DFT results

Q: What does DFT-HSE06 give for a Sb_Sn-Al_Sn pair in rutile SnO2 in P4_2/mnm (global-minimum configuration found for each charge state) (remark: the supercell may bias an open shell's anisotropy; not checked against measurements)?
A: The slope of the formation energy with tensile biaxial strain in the (001) plane (charge +1, Fermi level at the valence band top) is 126 meV/%, the slope of the formation energy with tensile strain under uniaxial stress along [100] (charge +1, Fermi level at the valence band top, minimum over orientations) is 24 meV/% and the slope of the formation energy with tensile strain under uniaxial stress along [100] (charge +1, Fermi level at the valence band top, maximum over orientations) is 29 meV/%.

Task: estimate the DD-r2SCAN result for a N_O-Ca_Y pair in cubic Y2O3 in Ia-3 (global-minimum configuration found for each charge state) (remark: the supercell may bias an open shell's anisotropy; not checked against measurements).
Answer: slope of the formation energy with tensile biaxial strain in the (001) plane (charge -1, Fermi level at the valence band top, minimum over orientations) -73 meV/%, slope of the formation energy with tensile biaxial strain in the (001) plane (charge -1, Fermi level at the valence band top, maximum over orientations) -45 meV/%, slope of the formation energy with tensile strain under uniaxial stress along [110] (charge -1, Fermi level at the valence band top, minimum over orientations) -46 meV/% and slope of the formation energy with tensile strain under uniaxial stress along [110] (charge -1, Fermi level at the valence band top, maximum over orientations) -12 meV/%

Q: What does DFT-r2SCAN give for a Hf_Al-Hf_Al pair in θ-Al2O3 (global-minimum configuration found for each charge state) (remark: the supercell may bias an open shell's anisotropy; not checked against measurements)?
A: The slope of the formation energy with tensile biaxial strain in the (001) plane (charge +1, Fermi level at the valence band top) is -372 meV/% and the slope of the formation energy with tensile strain under uniaxial stress along [100] (charge +1, Fermi level at the valence band top) is -96 meV/%.

Q: What does HSEsol give for a Ta_Hf-Lu_Hf pair in monoclinic HfO2 in P2_1/c (global-minimum configuration found for each charge state) (remark: the supercell may bias an open shell's anisotropy; not checked against measurements)?
A: The slope of the formation energy with tensile biaxial strain in the (001) plane (charge -1, Fermi level at the valence band top) is -72 meV/% and the slope of the formation energy with tensile strain under uniaxial stress along [100] (charge -1, Fermi level at the valence band top) is -73 meV/%.

Task: estimate the DD-r2SCAN result for a Si_Al-N_O pair in rhombohedral LaAlO3 in R-3c (global-minimum configuration found for each charge state) (remark: rough, as the host's stress is far from linear; the supercell may bias an open shell's anisotropy; not checked against measurements).
Answer: slope of the formation energy with tensile biaxial strain in the (001) plane (charge +1, Fermi level at the valence band top) 58 meV/%, slope of the formation energy with tensile strain under uniaxial stress along [100] (charge +1, Fermi level at the valence band top, minimum over orientations) -28 meV/% and slope of the formation energy with tensile strain under uniaxial stress along [100] (charge +1, Fermi level at the valence band top, maximum over orientations) 43 meV/%

Task: estimate the DFT-HSE06 result for Al on Ge's site next to N on O's site in alpha-quartz GeO2 in P3121 (in its lowest form at each charge) (remark: the pair may not be bound; the supercell may bias an open shell's anisotropy; not checked against measurements).
Answer: slope of the formation energy with tensile biaxial strain in the (001) plane (charge -1, Fermi level at the valence band top) -37 meV/%, slope of the formation energy with tensile strain under uniaxial stress along [100] (charge -1, Fermi level at the valence band top, minimum over orientations) -27 meV/% and slope of the formation energy with tensile strain under uniaxial stress along [100] (charge -1, Fermi level at the valence band top, maximum over orientations) -3 meV/%

Task: estimate the DFT-r2SCAN result for a Ti_Zr-Si_Zr pair in m-ZrO2 (global-minimum configuration found for each charge state) (remark: the supercell may bias an open shell's anisotropy; not checked against measurements).
Answer: slope of the formation energy with tensile biaxial strain in the (001) plane (charge -1, Fermi level at the valence band top) 164 meV/% and slope of the formation energy with tensile strain under uniaxial stress along [100] (charge -1, Fermi level at the valence band top) -10 meV/%

Q: What does DFT-r2SCAN give for Ge on Ga's site next to N on O's site in beta-Ga2O3 in C2/m (in its lowest form at each charge) (remark: the supercell may bias an open shell's anisotropy; not checked against measurements)?
A: The slope of the formation energy with tensile biaxial strain in the (001) plane (charge +1, Fermi level at the valence band top) is -51 meV/% and the slope of the formation energy with tensile strain under uniaxial stress along [100] (charge +1, Fermi level at the valence band top) is -14 meV/%.